Calculated properties

hybrid DFT (HSE06) gives the (011) surface of K2PtTe2 in Immm (ending in K over Te, from the bulk band edges) an electron affinity of 2.36 eV.